r2SCAN+rVV10 predicts that 1T-rhodium ditelluride has a Bader volume averaged over Rh sites of 17.7 Å3 and a Bader volume averaged over Te sites of 27.1 Å3.

r2SCAN predicts that Zr5GeBi3 in P6_3/mcm has a Bader volume averaged over Zr sites of 17.2 Å3, a Bader volume averaged over Ge sites of 22.5 Å3 and a Bader volume averaged over Bi sites of 31.0 Å3.

r2SCAN predicts that Mg8Pt2In in C2/m has a Bader volume averaged over Mg sites of 7.6 Å3, a Bader volume averaged over Pt sites of 52.4 Å3 and a Bader volume averaged over In sites of 52.5 Å3.

r2SCAN+U predicts that BaCuC2O6 in P-1 has a Bader volume averaged over Ba sites of 24.2 Å3, a Bader volume averaged over Cu sites of 10.6 Å3, a Bader volume averaged over C sites of 3.3 Å3 and a Bader volume averaged over O sites of 14.6 Å3.